Calculated properties

Calculations on the initial uptake of tetrakis(ethylmethylamido)hafnium with no inhibitor on bare W(110) versus amorphous Si₃N₄ with 4.3 NH₂ and 4.3 NH per nm² (precursor at 10 Pa) with transition-state theory on optB88-vdW//r2SCAN+rVV10 (no better than guessing on published processes) (remark: r2SCAN+rVV10 missed its lab check on sticking probabilities; first steps on ideal surfaces, not a film's selectivity; one patch of a glass that a learned potential made; the slab has a lower form; this approach missed its lab check on selectivity; uptake on W(110) may be too high) yield a log10 uptake rate on W(110) minus log10 uptake rate on Si₃N₄ at 150 °C of 0.0, a log10 uptake rate on W(110) minus log10 uptake rate on Si₃N₄ at 250 °C of 0.3 and a log10 uptake rate on W(110) minus log10 uptake rate on Si₃N₄ at 350 °C of 1.3.